1. model native oxide of Cu: Cu2O(100), bridging OH coverage 5.6 per nm², reaction butanal → butanal* (bound by its C and its O, with one of the surface's OH pulled off it and onto the C), supercell area of 1.43 nm²: r2SCAN+rVV10 (remark: this method missed its lab check on barriers) transition-state energy relative to the adsorbed state 0.78 eV, transition-state energy relative to the separated reactants 0.03 eV
2. amorphous HfO2 with 6.7 OH per nm², reaction [C6H6N]* + Hf(OiPr)4 → OiPr* + [C6H6N]Hf(OiPr)3 (Hf(OiPr)4 = tetraisopropoxohafnium) at a full inhibitor layer of aniline (bound by aniline + OH* → C6H6N* + H2O; 4.2 per nm²), less one molecule per cell,, 1.19 nm² cell: optB88-vdW//r2SCAN+rVV10 (remark: not checked against measurements; one patch of a glass that a learned potential made; the separated products may be too high) ΔE_rxn (separated reactants → separated products) 0.21 eV
3. methyl-functionalized amorphous SiO2 (model of SiOCH) with 2.8 Si-CH3/nm² and 1.4 OH/nm², reaction [C2H3O2]* + Ru(PhEt)(Et-chd) → [C2H3O2]Ru(PhEt)* + Et-chd (Ru(PhEt)(Et-chd) = (1-ethyl-1,4-cyclohexadiene)(ethylbenzene)ruthenium) at a full inhibitor layer of acetic acid (bound by AcOH + OH* → C2H3O2* + H2O; 0.7 per nm²), A = 1.45 nm², P = 10 Pa: transition-state theory on ωB97M-V//r2SCAN+rVV10 (remark: not checked against measurements; crowded by its periodic images; no saddle was found; one patch of a glass that a learned potential made; the products lie above the transition state; the slab may have a lower form; with estimated vibrations) log10 of net reaction events per site per second at 150 °C, disregarding competing reactions -26.5, log10 of net reaction events per site per second at 250 °C, disregarding competing reactions -20.6, log10 of net reaction events per site per second at 350 °C, disregarding competing reactions -16.6
4. clean copper (111) surface, reaction Ru(PhEt)(Et-chd) → Ru(Et-chd)* + PhEt* (Ru(PhEt)(Et-chd) = (1-ethyl-1,4-cyclohexadiene)(ethylbenzene)ruthenium) at a full inhibitor layer of butanethiol (bound by BuSH → C4H9S* + ½ H2; 6.1 per nm²), A = 1.48 nm², P = 10 Pa: transition-state theory on r2SCAN+rVV10 (remark: not checked against measurements; a surface atom is drawn up, over an unknown barrier; from a constrained structure, not a true saddle; its electronic state is in doubt; the final products' energy is unknown; the top may be a constrained point on the way into the layer; with estimated vibrations) log10 of net reaction events per site per second at 150 °C, disregarding competing reactions -40.6, log10 of net reaction events per site per second at 250 °C, disregarding competing reactions -32.7, log10 of net reaction events per site per second at 350 °C, disregarding competing reactions -27.3
5. β-Si3N4(0001) with 6.0 OH and 6.0 NH per nm², carrying the product of O-H* + RuCpEt(CO)2 → O-Ru(C5H5)(CO)2* + C2H6, reaction Ru(C5H5)(CO)2* + H2 → RuH(C5H5)(CO)2* + H* (with that H on an atom that held the fragment), A = 1.50 nm², P = 10 Pa: transition-state theory on HSE06-D3(BJ)//r2SCAN+rVV10 (remark: not checked against measurements; a product has no bond to the surface, and might desorb; other bonds change too; the slab has a lower form) log10 of the reverse rate constant in s⁻¹ at 250 °C -6.6
6. clean (100) surface of TiN, MoCl5 adsorbed on a full inhibitor layer of CF3C2H4SH (bound by CF3C2H4SH → C3H4SF3* + ½ H2; 5.6 per nm²), less one molecule per cell,, A = 1.78 nm², P = 10 Pa: transition-state theory on optB88-vdW//r2SCAN+rVV10 (remark: not checked against measurements; its electronic state is in doubt; with estimated vibrations) log10(θ) at adsorption-desorption equilibrium for the intact molecule, 400 °C, reactions ignored -9.2
7. clean tungsten (110) surface, reaction Hf(NMe2)4 → C8H23HfN4* + H* (by C-H scission; Hf(NMe2)4 = tetrakis(dimethylamido)hafnium) at a full inhibitor layer of phenylphosphonic acid (bound by PhPO3H2 → PC6H6O3* + ½ H2; 2.0 per nm²), supercell area of 1.48 nm²: r2SCAN+rVV10 (remark: not checked against measurements; other bonds change too) reaction energy from the separated reactants to the adsorbed products -1.85 eV
8. H-covered Co(0001) (1 ML, fcc sites), MoF6 adsorbed, supercell area of 0.84 nm²: r2SCAN+rVV10 (remark: crowded by its periodic images; the adsorbed molecule is an ion) adsorption-induced change in cell dipole moment, positive with the positive end outward -0.66 e Å, change in work function upon adsorption 1.42 eV, adsorption-energy ZPE correction -0.04 eV, harmonic-limit adsorption entropy at 250 °C, 1 bar -121 J/(mol K)